DFT results

1. HgCdSeTe (space group P3m1): PET-MAD-S 1.6 (machine-learned potential) heat of formation -0.4 eV/atom
2. Cr2WB3 (space group Amm2), biaxial ε∥ = -2%, (001) plane: PBEsol theoretical energy band gap 0.0 eV
3. Ag3LiSn2H4 (space group C2): PBEsol density ρ 6.724 g cm⁻³, mean nearest-neighbour distance 1.806 Å, a-axis length 5.466 Å, b-axis length 10.49 Å, cell length c 5.604 Å, conventional unit-cell parameter β 118.5 °
4. 1T-PdTe2, external pressure of 3 GPa: optB88-vdW (remark: doubtful) Fermi velocity averaged over the Fermi surface 6.133 10⁵ m/s